Computed values

Within r2SCAN+SOC + Boltzmann transport with a constant mean free path, Bi4 La3 Pt3 (space group I-43d) (at the r2SCAN equilibrium geometry) (remark: the same calculation in r2SCAN missed its lab check; without dispersion, so weakly bound layers or chains may lie too far apart) is found to have an apparent carrier density from the size of the mean Hall coefficient at 295 K of 2.65 ×10²² cm⁻³ and a Hall mobility at 295 K per nm of mean free path of 0.428 cm²/(V s).
Within r2SCAN+SOC + Boltzmann transport with a constant mean free path, Al2 Zr3 (space group P4_2/mnm) (at the r2SCAN equilibrium geometry) (remark: the same calculation in r2SCAN missed its lab check; so anisotropic that a polycrystal's value can lie far from the mean) is found to have an apparent carrier density from the size of the mean Hall coefficient at 295 K of 2.80 ×10²² cm⁻³ and a Hall mobility at 295 K per nm of mean free path of 1.31 cm²/(V s).
Ru1 Ta1 (space group P4/mmm) (at the r2SCAN equilibrium geometry) was studied in HSE06 + Boltzmann transport with a constant mean free path (remark: the same calculation in r2SCAN missed its lab check; the lattice has imaginary phonons at 295 K in one or more functionals; the mean Hall coefficient's sign depends on the scattering that is assumed), where its apparent carrier density from the size of the mean Hall coefficient at 295 K equals 9.10 ×10²² cm⁻³ and its Hall mobility at 295 K per nm of mean free path equals 1.06 cm²/(V s).
Within r2SCAN + Boltzmann transport with a constant mean free path, CsCl-type LuPd (at the r2SCAN equilibrium geometry) (remark: this method missed its lab check) is found to have an apparent carrier density from the size of the mean Hall coefficient at 295 K of 8.45 ×10²² cm⁻³ and a Hall mobility at 295 K per nm of mean free path of 0.878 cm²/(V s).
Within HSE06 + Boltzmann transport with a constant mean free path, Ni3Sn-type MoRh3 (at the r2SCAN equilibrium geometry) (remark: the same calculation in r2SCAN missed its lab check) is found to have an apparent carrier density from the size of the mean Hall coefficient at 295 K of 6.76 ×10²² cm⁻³ and a Hall mobility at 295 K per nm of mean free path of 0.977 cm²/(V s).
Within LAK + Boltzmann transport with a constant mean free path, Ga2 La3 Ni4 (space group C2/m) (structure optimized with r2SCAN, axes chosen so that a > c > b) (remark: the same calculation in r2SCAN missed its lab check) is found to have an apparent carrier density from the size of the mean Hall coefficient at 295 K of 3.23 ×10²² cm⁻³ and a Hall mobility at 295 K per nm of mean free path of 0.998 cm²/(V s).
As1 Ga1 Pd5 (space group P4/mmm) (at the r2SCAN equilibrium geometry) was studied in r2SCAN+SOC + Boltzmann transport with a constant mean free path (remark: the same calculation in r2SCAN missed its lab check), where its apparent carrier density from the size of the mean Hall coefficient at 295 K equals 3.92 ×10²² cm⁻³ and its Hall mobility at 295 K per nm of mean free path equals 0.425 cm²/(V s).
Within r2SCAN + Boltzmann transport with a constant mean free path, Ni2 Se1 Ta1 Te1 (space group Pnma) (r2SCAN-relaxed structure, b < a < c) (remark: this method missed its lab check; without dispersion, so weakly bound layers or chains may lie too far apart; so anisotropic that a polycrystal's value can lie far from the mean; numerically unsure, as it hardly conducts in one direction) is found to have an apparent carrier density from the size of the mean Hall coefficient at 295 K of 1.72 ×10²² cm⁻³.
Within r2SCAN+SOC + Boltzmann transport with a constant mean free path, tetragonal HfH2 (at the r2SCAN equilibrium geometry) (remark: the same calculation in r2SCAN missed its lab check) is found to have an apparent carrier density from the size of the mean Hall coefficient at 295 K of 1.31 ×10²² cm⁻³ and a Hall mobility at 295 K per nm of mean free path of 2.11 cm²/(V s).
Within HSE06 + Boltzmann transport with a constant mean free path, La1 Ru2 Si2 (space group I4/mmm) (at the r2SCAN equilibrium geometry) (remark: the same calculation in r2SCAN missed its lab check; so anisotropic that a polycrystal's value can lie far from the mean) is found to have an apparent carrier density from the size of the mean Hall coefficient at 295 K of 2.35 ×10²² cm⁻³ and a Hall mobility at 295 K per nm of mean free path of 1.51 cm²/(V s).
Within PBEsol + Boltzmann transport with a constant mean free path, Ni1 Si1 Zr1 (space group Pnma) (r2SCAN-relaxed structure, b < a < c) (remark: the same calculation in r2SCAN missed its lab check) is found to have an apparent carrier density from the size of the mean Hall coefficient at 295 K of 0.292 ×10²² cm⁻³ and a Hall mobility at 295 K per nm of mean free path of 2.68 cm²/(V s).
cubic perovskite CaNiH3 (at the r2SCAN equilibrium geometry) was studied in HSE06 + Boltzmann transport with a constant mean free path (remark: the same calculation in r2SCAN missed its lab check), where its apparent carrier density from the size of the mean Hall coefficient at 295 K equals 3.92 ×10²² cm⁻³ and its Hall mobility at 295 K per nm of mean free path equals 1.17 cm²/(V s).
B1 Na1 Pt3 (space group P6/mmm) (at the r2SCAN equilibrium geometry) was studied in PBEsol + Boltzmann transport with a constant mean free path (remark: the same calculation in r2SCAN missed its lab check), where its apparent carrier density from the size of the mean Hall coefficient at 295 K equals 11.5 ×10²² cm⁻³ and its Hall mobility at 295 K per nm of mean free path equals 0.419 cm²/(V s).
Ca3 Ir4 Si4 (space group I-43m) (at the r2SCAN equilibrium geometry) was studied in LAK + Boltzmann transport with a constant mean free path (remark: the same calculation in r2SCAN missed its lab check), where its apparent carrier density from the size of the mean Hall coefficient at 295 K equals 8.02 ×10²² cm⁻³ and its Hall mobility at 295 K per nm of mean free path equals 0.235 cm²/(V s).
B2 Ni2 Y1 (space group C2/c) (structure optimized with r2SCAN, axes chosen so that a > c > b) was studied in LAK + Boltzmann transport with a constant mean free path (remark: the same calculation in r2SCAN missed its lab check; so anisotropic that a polycrystal's value can lie far from the mean), where its apparent carrier density from the size of the mean Hall coefficient at 295 K equals 11.3 ×10²² cm⁻³ and its Hall mobility at 295 K per nm of mean free path equals 0.347 cm²/(V s).
Ca5 Pb3 (space group P6_3/mcm) (at the r2SCAN equilibrium geometry) was studied in r2SCAN+SOC + Boltzmann transport with a constant mean free path (remark: the same calculation in r2SCAN missed its lab check; so anisotropic that a polycrystal's value can lie far from the mean), where its apparent carrier density from the size of the mean Hall coefficient at 295 K equals 0.633 ×10²² cm⁻³ and its Hall mobility at 295 K per nm of mean free path equals 1.98 cm²/(V s).
Within HSE06 + Boltzmann transport with a constant mean free path, CaZn2 (space group P63/mmc) (r2SCAN structure) (remark: the same calculation in r2SCAN missed its lab check) is found to have an apparent carrier density from the size of the mean Hall coefficient at 295 K of 2.80 ×10²² cm⁻³ and a Hall mobility at 295 K per nm of mean free path of 1.51 cm²/(V s).
Within PBEsol + Boltzmann transport with a constant mean free path, LuZnSn2 (space group P4/nmm) (r2SCAN structure) (remark: the same calculation in r2SCAN missed its lab check) is found to have an apparent carrier density from the size of the mean Hall coefficient at 295 K of 2.62 ×10²² cm⁻³ and a Hall mobility at 295 K per nm of mean free path of 1.72 cm²/(V s).
N1 V8 (space group P4_2/mnm) (at the r2SCAN equilibrium geometry) was studied in PBEsol + Boltzmann transport with a constant mean free path (remark: the same calculation in r2SCAN missed its lab check; so anisotropic that a polycrystal's value can lie far from the mean), where its apparent carrier density from the size of the mean Hall coefficient at 295 K equals 3.20 ×10²² cm⁻³ and its Hall mobility at 295 K per nm of mean free path equals 2.05 cm²/(V s).
rhombohedral Ni3Se2 (space group R32) (at the r2SCAN equilibrium geometry) was studied in LAK + Boltzmann transport with a constant mean free path (remark: the same calculation in r2SCAN missed its lab check), where its apparent carrier density from the size of the mean Hall coefficient at 295 K equals 4.88 ×10²² cm⁻³ and its Hall mobility at 295 K per nm of mean free path equals 0.733 cm²/(V s).
Within PBEsol + Boltzmann transport with a constant mean free path, As1 Cu1 Li2 (space group P6_3/mmc) (at the r2SCAN equilibrium geometry) (remark: the same calculation in r2SCAN missed its lab check; so anisotropic that a polycrystal's value can lie far from the mean) is found to have an apparent carrier density from the size of the mean Hall coefficient at 295 K of 1.29 ×10²² cm⁻³ and a Hall mobility at 295 K per nm of mean free path of 0.984 cm²/(V s).
Within PBEsol + Boltzmann transport with a constant mean free path, Pd2 Si2 Y1 (space group I4/mmm) (at the r2SCAN equilibrium geometry) (remark: the same calculation in r2SCAN missed its lab check) is found to have an apparent carrier density from the size of the mean Hall coefficient at 295 K of 10.5 ×10²² cm⁻³ and a Hall mobility at 295 K per nm of mean free path of 0.532 cm²/(V s).
cubic ReO3 (space group Pm-3m) (at the r2SCAN equilibrium geometry) was studied in HSE06 + Boltzmann transport with a constant mean free path (remark: the same calculation in r2SCAN missed its lab check), where its apparent carrier density from the size of the mean Hall coefficient at 295 K equals 2.53 ×10²² cm⁻³ and its Hall mobility at 295 K per nm of mean free path equals 1.91 cm²/(V s).
Within r2SCAN+SOC + Boltzmann transport with a constant mean free path, CrB-type NbB (space group Cmcm) (r2SCAN structure, axes c < a < b) (remark: the same calculation in r2SCAN missed its lab check) is found to have an apparent carrier density from the size of the mean Hall coefficient at 295 K of 1.06 ×10²² cm⁻³ and a Hall mobility at 295 K per nm of mean free path of 4.04 cm²/(V s).
Within PBEsol + Boltzmann transport with a constant mean free path, Hf2PbC MAX phase (at the r2SCAN equilibrium geometry) (remark: the same calculation in r2SCAN missed its lab check; so anisotropic that a polycrystal's value can lie far from the mean) is found to have an apparent carrier density from the size of the mean Hall coefficient at 295 K of 3.55 ×10²² cm⁻³ and a Hall mobility at 295 K per nm of mean free path of 1.31 cm²/(V s).
Rh1 Sr2 (space group Fm-3m) (at the r2SCAN equilibrium geometry) was studied in HSE06 + Boltzmann transport with a constant mean free path (remark: the same calculation in r2SCAN missed its lab check; the lattice has imaginary phonons at 295 K in one or more functionals), where its apparent carrier density from the size of the mean Hall coefficient at 295 K equals 7.61 ×10²² cm⁻³ and its Hall mobility at 295 K per nm of mean free path equals 0.485 cm²/(V s).
Within r2SCAN + Boltzmann transport with a constant mean free path, TiIrSi (space group Pnma) (r2SCAN structure, axes b < a < c) (remark: this method missed its lab check; the bands' parts of the mean Hall coefficient nearly cancel, so unequal scattering could change even its sign) is found to have an apparent carrier density from the size of the mean Hall coefficient at 295 K of 15.1 ×10²² cm⁻³ and a Hall mobility at 295 K per nm of mean free path of 0.236 cm²/(V s).
Within r2SCAN + Boltzmann transport with a constant mean free path, Bi1 O2 Y2 (space group I4/mmm) (at the r2SCAN equilibrium geometry) (remark: this method missed its lab check; may not be converged; so anisotropic that a polycrystal's value can lie far from the mean; numerically unsure, as it hardly conducts in one direction) is found to have an apparent carrier density from the size of the mean Hall coefficient at 295 K of 2.25 ×10²² cm⁻³.
B2 C1 La1 Pt2 (space group I4/mmm) (at the r2SCAN equilibrium geometry) was studied in LAK + Boltzmann transport with a constant mean free path (remark: the same calculation in r2SCAN missed its lab check), where its apparent carrier density from the size of the mean Hall coefficient at 295 K equals 2.75 ×10²² cm⁻³ and its Hall mobility at 295 K per nm of mean free path equals 1.75 cm²/(V s).
Within LAK + Boltzmann transport with a constant mean free path, Sr2Nb5O9 (space group P4/mmm) (r2SCAN structure) (remark: the same calculation in r2SCAN missed its lab check; so anisotropic that a polycrystal's value can lie far from the mean) is found to have an apparent carrier density from the size of the mean Hall coefficient at 295 K of 1.87 ×10²² cm⁻³ and a Hall mobility at 295 K per nm of mean free path of 1.08 cm²/(V s).
Ge2 Pt1 (space group Pnnm) (geometry optimized at the r²SCAN level, axis convention c < a < b) was studied in r2SCAN+SOC + Boltzmann transport with a constant mean free path (remark: the same calculation in r2SCAN missed its lab check), where its apparent carrier density from the size of the mean Hall coefficient at 295 K equals 0.915 ×10²² cm⁻³ and its Hall mobility at 295 K per nm of mean free path equals 3.66 cm²/(V s).
Sc2Ru12P7 (space group P-6) (r2SCAN structure) was studied in r2SCAN+SOC + Boltzmann transport with a constant mean free path (remark: the same calculation in r2SCAN missed its lab check; so anisotropic that a polycrystal's value can lie far from the mean), where its apparent carrier density from the size of the mean Hall coefficient at 295 K equals 1.12 ×10²² cm⁻³ and its Hall mobility at 295 K per nm of mean free path equals 2.02 cm²/(V s).